Simulation summary

* In2Ga2PAs3 [P3m1], at 2 GPa: HSE12s theoretical minimum vertical band gap 0.729 eV
* CaAuB [P-6m2]: r2SCAN theoretical energy gap 0.00 eV
* HfZrSnC [P63mc]: r2SCAN formation energy per atom -0.89 eV atom⁻¹
* Al5P3AsSb [R3m]: HISS theoretical energy gap 0.89 eV
* Sr2CdO3 [Immm]: MACE-MPA-0 (machine-learned potential) (remark: without LO-TO splitting) ω_max(Γ) 379 1/cm
* ordered Mg0.5Zn0.5O [P4/nmm], +3% [100] uniaxial strain, lateral dimensions fixed: rigid-ion Morse (force field) strain energy Es 7.826 meV/atom, uniaxial stress (tension positive) 8.669 GPa
* zinc-blende BeS [F-43m], (110) biaxial strain, ε∥ = +2%, ε⊥ = 0: PBEsol (remark: without LO-TO splitting) ω_max(Γ) 555 1/cm
* SrPtSi3 [I4mm]: AM05 formation energy per atom -0.74 eV atom⁻¹
* Co2AlSi [Fm-3m], +1.6% biaxial strain parallel to (110): HISS lowest zone-centre optic mode frequency (negative when imaginary) 250.1 1/cm
* TaHfInC [P-6m2]: MS0 formation energy per atom -0.57 eV atom⁻¹
* ordered Al0.5In0.5Pt [Cmcm]: PBEsol electrical resistivity at 300 K 9.0 micro-ohm cm
* ordered ScSe0.5Te0.5 [P63/mmc]: HSE06 formation energy per atom -1.48 eV atom⁻¹